Q: What does HSE06 ΔSCF on r2SCAN+rVV10 geometries give for a Zr atom (in C3H9NOZr; bonded to N and O, and to 3 O of the surface) of the adsorbed product of the step (O)2Zr(NEtMe)2* + H2O → (O)2Zr(NEtMe)(OH)* + HNEtMe (earlier: Zr(NEtMe)4 binds at O-H and loses NEtMe as HNEtMe, then the grafted group loses NEtMe as HNEtMe to another O-H) on hydroxylated monoclinic ZrO2 (-111) facet with 4.5 μ-OH groups per nm² (coverage 0.75 per nm²) (remark: its lab check passed, but had no case like this; the product may have lower forms; less sure for a transition metal in a compound)?
A: The core-level Zr 3d5/2 binding-energy shift (relative to the substrate's own line) is -0.73 eV.